Simulation summary

We ran harmonic transition-state theory on optB88-vdW//rev-vdW-DF2 on CH3NC(ads) → CH2NC(ads) + H(ads) on the Ru(0001) surface (remark: the same calculation in rev-vdW-DF2 missed its lab check on barriers) and found that its log10(k_f/s⁻¹) at 200 °C is 5.1, its log10(k_f/s⁻¹) at 300 °C is 6.4, its log10(k_f/s⁻¹) at 400 °C is 7.3 and its 300 °C reverse rate constant per site at unit coverages, log10(k/s⁻¹) is 6.4. When the dissociation of adsorbed Al(CH3)Cl into adsorbed AlCl and CH3 on the Al-terminated RuAl(100) surface is calculated with harmonic transition-state theory on r2SCAN+rVV10//rev-vdW-DF2 (remark: the same calculation in rev-vdW-DF2 missed its lab check on barriers), the log10(k_f/s⁻¹) at 200 °C is 1.9, the log10(k_f/s⁻¹) at 300 °C is 3.8, the log10(k_f/s⁻¹) at 400 °C is 5.1 and the 300 °C reverse rate constant per site at unit coverages, log10(k/s⁻¹) is 9.5. We ran harmonic transition-state theory on rev-vdW-DF2 on the reaction CH2C(O)CH2O* → CH2C(CH2)O* + O* on Cu(111) (remark: this method missed its lab check on barriers) and found that its log10(k_f/s⁻¹) at 200 °C is 2.8, its log10(k_f/s⁻¹) at 300 °C is 4.6, its log10(k_f/s⁻¹) at 400 °C is 5.9 and its 300 °C reverse rate constant per site at unit coverages, log10(k/s⁻¹) is 6.5. When the reaction Al(CH3CH(CH2)CH3)(acac)* → Al(acac)* + CH3CH(CH2)CH3* on Al/Ir-terminated IrAl(110) (acac: acetylacetonate) is calculated with harmonic transition-state theory on rev-vdW-DF2 (remark: this method missed its lab check on barriers), the log10(k_f/s⁻¹) at 200 °C is 3.9, the log10(k_f/s⁻¹) at 300 °C is 5.9, the log10(k_f/s⁻¹) at 400 °C is 7.3 and the 300 °C reverse rate constant per site at unit coverages, log10(k/s⁻¹) is 4.9.